When Cd at the Mg position (Cd(Mg)) in MgZrRhZn [F-43m] (site fraction 1/8) is calculated with DFT (PBEsol), the density of states within about 0.4 eV of the Fermi level is 0.649 states/eV per atom.

When the (001) surface of CaAg2Sn [Pmmn] (10.6 Å film) is calculated with HSE06 hybrid DFT, the work function is 3.25 eV.

We ran r2SCAN+D3(BJ) on Al at the Sn position (Al(Sn)) (site 2 of 2) in Zr2Sn3S10 [P-3m1] (site fraction 1/9) and found that its substitution energy is -0.32 eV.

We ran rVV10 on U2Co3Si [P6_3/mmc] and found that its net moment is 0.14 μB per atom.

We ran PET-OMat-S (machine-learned potential) on Ru3Ni2Al5 [P2/m] and found that its energy of formation is -0.70 eV per atom.

When a slab cut parallel to the (001) plane of RbNaCdO2 (about 7 Å thick, orientation given in the ordered crystal's axes, with thallium in place of the outermost rubidium) is calculated with DFT (PBEsol), the electron affinity is 2.52 eV.

When Te substituting for S (site 1 of 2) in Cu2CdSiS3Se [Cm] (1 in 12) is calculated with r2SCAN+D3(BJ)-ATM+SOC, the substitution energy is 1.36 eV.

We ran r2SCAN+D4 on Sr3Ga3Si2SbO14 [P321] and found that its energy of formation is -2.75 eV per atom.